Computed values

compound  space group  method  computed band gap [eV]
H4GeNCl3  R3  HSE06+D3  3.66
LiYO2  P4/nmm, #129  HSE06 hybrid DFT  2.97